Simulation summary

When the gas-phase ligand exchange Sc(Me-amd)Cp2 + SiH3N(CH3)2 → Sc(N(CH3)2)Cp2 + SiH3N(C(CH3)(NCH3))(CH3) (Me-amd: N,N'-dimethylacetamidinate) is calculated with ωB97X-D3(BJ), the length of the newly formed Sc–N bond in the first product is 2.03 Å, the Mayer bond order (MBO) of the newly formed Sc–N bond in the first product is 0.92, the net atomic charge of Sc in the first product by Hirshfeld partitioning is 0.46 e, the new Si–N bond length in the second product is 1.76 Å, the Si–N Mayer bond order in the second product (new bond) is 1.14 and the charge on the silicon centre in the second product by Hirshfeld partitioning is 0.32 e. We ran B3LYP-D4/C-PCM on the transition state in the aqueous cleavage of the Sc-N bond of Sc(OH)F(H2O)-NHSc(OH)2(H2O) (a cluster model of ScN) by OH⁻ (3 further explicit waters, etchant at 1 mol/L, hydrolysis; at this point: Sc-N breaks and H transfer) and found that its d(Sc–N) for the bond to the leaving group is 2.759 Å and its imag. freq. (abs. value) is 132 cm⁻¹. We ran ωB97X-D3(BJ) on the transition state of the gas-phase silylation Sc(Me-amd)Cp2 + Si2H6 → Sc(SiH3)Cp2 + SiH3N(C(CH3)(NCH3))(CH3) (singlet path; Me-amd: N,N'-dimethylacetamidinate) and found that its r_Sc–N (breaking bond) is 2.46 Å, its Mayer bond order for the Sc-N bond being cleaved is 0.35, its breaking Si–Si bond length is 2.84 Å, its MBO(Si–Si) for the bond being broken is 0.33, its distance between the Sc and Si atoms of the bond being made is 2.83 Å and its forming-bond Sc-Si Mayer BO is 0.62.